Calculations on the gas-phase electron-impact dissociative ionization e + InH(NH3) → InH⁺ + NH3 + 2e with B2GP-PLYP-D3(BJ)//ωB97X-D3(BJ) (remark: not checked against measurements) yield a thermochemical threshold energy at 0 K of 8.32 eV.
Calculations on the reaction SiCH3* → CH3* + Si* on Si-terminated PtSi(011) (axes b < a < c) with optB88-vdW//rev-vdW-DF2 (remark: the same calculation in rev-vdW-DF2 missed its lab check) yield an activation barrier from the adsorbed reactant of 1.46 eV.
Calculations on the reaction AsH3(g) → AsH2* + H* (dissociative adsorption; AsH2 goes to the Ga atom and H to the As atom) at two top atoms that surface each other across a trough (bare Ga and bare As) on clean GaAs(110) (1.35 nm² cell) with rev-vdW-DF2//r2SCAN+rVV10 (remark: r2SCAN+rVV10 missed its lab check on barriers) yield an activation barrier (from the adsorbed state) of 0.42 eV, a transition-state energy (relative to the separated reactants) of -0.08 eV and a reverse barrier of 0.24 eV.
Calculations on a C atom (in CH3; bonded to 3 H, and to Si of the surface) of reacted AlMe2Cl (split into CH3AlCl2 (with Cl from the slab, with no bond to the surface) and CH3 (on Si)) on silicon (100) surface in the 2×1 reconstruction with one chlorine atom bonded to each dimer atom (coverage 0.85 per nm²) with HSE06 ΔSCF on r2SCAN+rVV10 geometries (remark: not checked against measurements; other products may be lower) yield a core-level C 1s binding-energy shift (relative to C bonded to 3 H and Al in gaseous AlMe2Cl) of -0.44 eV.